DFT (r2SCAN) predicts that the random-alloy phase of ZrVₓMn₁₋ₓP (x = 0.25) [Pnma] has a volume of 15.1 Å³ per atom.